According to r2SCAN, Ag$_2$Au$_2$Zn$_5$ (space group C2/m, monoclinic) has a V/N of 15.9 Å³/atom. According to r2SCAN, Fe2Pd3 (space group I4/mmm) has a stiffness matrix element C$_{11}$ of 291 GPa, a stiffness matrix element C$_{12}$ of 94.9 GPa, a stiffness matrix element C$_{13}$ of 146 GPa, a stiffness matrix element C$_{33}$ of 252 GPa, a stiffness matrix element C$_{44}$ of 85.9 GPa and a stiffness matrix element C$_{66}$ of 34.6 GPa. According to r2SCAN with spin–orbit coupling, C$_{10}$H$_{10}$Br$_2$N$_6$O$_2$Zn (space group P2$_1$/m, monoclinic) has a r2SCAN gap with SOC of 2.32 eV. According to r2SCAN, LaTaN$_2$S (space group P4mm, tetragonal) has a m$_e$* of 0.49 m_e. At the r2SCAN with spin–orbit coupling level, ordered In$_{0.5}$Ga$_{0.5}$MoO$_4$ (space group P$\bar{3}$m1, trigonal) shows a r2SCAN gap with SOC of 3.37 eV. At the r2SCAN level, WCr4Pt (space group F-43m) shows a magnetic moment of 0.00 μB/atom. According to r2SCAN, Sr$_2$Ir$_3$AgGa$_4$ (space group P$\bar{4}$m2, tetragonal) has an absorption cross section per unit volume of a small sphere in water from 400 to 700 nm of 20 μm²/μm³ and an absorption cross section per unit volume of a small sphere in water from 700 to 1350 nm of 5.1 μm²/μm³. At the r2SCAN level, Sc$_2$AuAl$_3$ (space group R$\bar{3}$m, rhombohedral) shows a G of 72.1 GPa, a Young's modulus of 177 GPa, a ν of 0.23, a crystal density of 5.70 g/cm³, a bulk modulus −V(∂P/∂V) of 107 GPa and a universal anisotropic index of 0.01. According to r2SCAN+U shifted to the HSE06 gap, orthorhombic LaTiO$_3$ has a calculated absorption onset energy minus bandgap of 0.18 eV, a direct-transition absorption onset at α = 10 × 10⁴ cm⁻¹ of 2.34 eV, a direct optical absorption coefficient α at λ = 589 nm of 1.4 per μm and a η$_{max}$ of an ideal 0.5 μm thick solar cell (direct transitions only) of 18.9 %. According to r2SCAN, Sr$_2$Ir$_4$ZnSn$_3$ (space group P$\bar{4}$m2, tetragonal) has a minimum iridium–tin bond distance d$_{min}$ of 2.62 Å, a minimum iridium–zinc bond distance d$_{min}$ of 2.62 Å and a minimum strontium–iridium bond distance d$_{min}$ of 3.39 Å. According to r2SCAN, CaAu$_4$Zn$_2$Ga (space group R$\bar{3}$m, rhombohedral) has an absorption cross section per unit volume of a small sphere in water from 400 to 700 nm of 13 μm²/μm³ and an absorption cross section per unit volume of a small sphere in water from 700 to 1350 nm of 3.1 μm²/μm³. At the r2SCAN+rVV10 level, Cu2HgSnTe2S2 (space group Fmm2, orthorhombic) shows a reflectivity at 450 nm of 30 %, a reflectivity at 550 nm of 31 %, a reflectivity at 633 nm of 31 % and a reflectivity at 650 nm of 30 %. According to r2SCAN, Mg5Ga4Ge (space group P4/mmm) has a free-carrier plasma energy without interband screening of 9.19 eV, a lowest unscreened intraband plasma energy over electric-field directions of 7.60 eV, a lowest bulk plasmon energy of 13.45 eV, a plasmonic figure of merit −ε′/ε″ at 633 nm of 3.2, a solar absorptance of an opaque sample of 16 % and a visible light transmission (VLT) through a 10 nm film of 27 %. According to r2SCAN, Ca$_4$MgAl$_2$Si$_3$O$_{14}$ (space group P1, triclinic) has a ⟨V$_{Bader}$⟩(Ca) of 12.4 Å3, a ⟨V$_{Bader}$⟩(Mg) of 4.9 Å3, a ⟨V$_{Bader}$⟩(Al) of 3.5 Å3, a ⟨V$_{Bader}$⟩(Si) of 2.8 Å3 and a ⟨V$_{Bader}$⟩(O) of 16.6 Å3. According to r2SCAN, Ba3Rh2 (space group R-3) has a V/N of 32.5 Å³/atom. At the r2SCAN level, V5CAs3 (space group P63/mcm) shows a vanadium 3d occupation number per atom of 4.1, an occupied V 3d band center relative to the Fermi level of -2.46 eV, a carbon 2p occupation number per atom of 3.3, an occupied C 2p band center relative to the Fermi level of -4.64 eV, an arsenic 4s occupation number per atom of 1.5 and an occupied As 4s band center relative to the Fermi level of -12.74 eV. At the r2SCAN level, ZnSbF$_5$ (space group C2/c, monoclinic) shows a stiffness matrix element C$_{11}$ of 66.8 GPa, a stiffness matrix element C$_{12}$ of 14.2 GPa, a stiffness matrix element C$_{13}$ of 38.2 GPa, a stiffness matrix element C$_{22}$ of 64.9 GPa, a stiffness matrix element C$_{23}$ of 34.2 GPa and a stiffness matrix element C$_{33}$ of 123 GPa. At the r2SCAN+rVV10 level, Hf$_2$AsTe$_2$ (space group R$\bar{3}$m, rhombohedral) (remark: metallic, and in good metals electrons carry most of the heat) shows a bulk modulus divided by modulus of rigidity of 1.53, a longitudinal elastic wave velocity (v$_l$) of 3.02 km/s, a sound velocity v$_T$ (shear mode) of 1.79 km/s, an average speed of sound of 1.98 km/s, a Debye temperature (Θ$_D$) of 199 K and a minimum phonon thermal conductivity of 0.42 W/(m K). According to r2SCAN, Ru2HfSi (space group P4/mmm) has an electronic DOS at the Fermi energy of 0.067 per eV per atom. At the r2SCAN level, Co$_2$RhIr$_2$ (space group P$\bar{3}$m1, trigonal) shows a B$_0$ of 285 GPa. According to r2SCAN+rVV10, Tl$_2$YUS$_4$ (space group P2/m, monoclinic) has a m$_e$* of 1.20 m_e. At the r2SCAN level, Mg4Ag3Zn2 (space group C2/m) shows an electronic DOS at the Fermi energy of 0.26 per eV per atom. At the r2SCAN shifted to the HSE06 gap level, Ba2MgIrO6 (space group Fm-3m) shows a n(0) of 2.46, an optical permittivity ε$_{opt}$ of 6.07, a n(589 nm) of 3.16, a direct-transition absorption onset at α = 1 × 10⁴ cm⁻¹ of 2.15 eV, a calculated absorption onset energy minus bandgap of 0.51 eV and a direct-transition absorption onset at α = 10 × 10⁴ cm⁻¹ of 2.24 eV. According to r2SCAN+rVV10, HgIn$_2$I$_8$ (space group C2/m, monoclinic) has a minimum indium–iodine bond distance d$_{min}$ of 2.69 Å and a minimum mercury–iodine bond distance d$_{min}$ of 2.99 Å. According to HSE06, Rb$_2$Li$_2$HfTe$_4$ (space group C222, orthorhombic) has a calculated VBM–CBM gap of 2.43 eV. According to r2SCAN, HfPd$_4$Au$_4$ (space group I4/mmm, tetragonal) has a stiffness matrix element C$_{11}$ of 227 GPa, a stiffness matrix element C$_{12}$ of 120 GPa, a stiffness matrix element C$_{13}$ of 151 GPa, a stiffness matrix element C$_{33}$ of 225 GPa, a stiffness matrix element C$_{44}$ of 75.5 GPa and a stiffness matrix element C$_{66}$ of 40.7 GPa. According to r2SCAN, GdFe$_6$Ga$_6$ (space group Immm, orthorhombic) has a G of 70.1 GPa, a Young's modulus of 177 GPa, a ν of 0.26, a crystal density of 8.14 g/cm³, a bulk modulus −V(∂P/∂V) of 125 GPa and a universal anisotropic index of 0.37. At the r2SCAN+rVV10 level, Tl$_2$Sn$_2$S$_3$ (space group C2/c, monoclinic) shows a stiffness matrix element C$_{44}$ of 14.9 GPa, a stiffness matrix element C$_{55}$ of 17.4 GPa, a stiffness matrix element C$_{66}$ of 7.4 GPa, a stiffness matrix element C$_{15}$ of -0.9 GPa, a stiffness matrix element C$_{25}$ of 5.4 GPa and a stiffness matrix element C$_{35}$ of -5.0 GPa. According to r2SCAN, Y$_2$WMoC$_3$ (space group Cm, monoclinic) has a V/N of 14.9 Å³/atom. According to r2SCAN with spin–orbit coupling, NaTlCaCl$_6$ (space group P$\bar{3}$1c, trigonal) has a valence-band spin splitting of 0.00 meV, a valence-band spin-splitting coefficient α of 0.00 eV Å, a conduction-band spin splitting of 0.00 meV and a spin-splitting parameter α of the conduction band of 0.00 eV Å. At the r2SCAN level, LiGeVO5 (space group P21/m) shows an avg. Bader charge (Li) of 0.91 e, an avg. Bader charge (Ge) of 2.50 e, an avg. Bader charge (V) of 2.34 e and an avg. Bader charge (O) of -1.15 e. At the GW (G₀W₀@r2SCAN) level, Bi4Ti3O12 (space group I4/mmm) shows a calculated lowest direct bandgap of 3.46 eV, a Z$_{VBM}$ of 0.73, a Z$_{CBM}$ of 0.82, a calculated band-gap energy (incl. SOC) of 2.16 eV and a calculated lowest direct bandgap including spin-orbit interaction of 2.99 eV. In the lab, Bi4Ti3O12 (phase not stated) shows a band gap of 3.1 eV.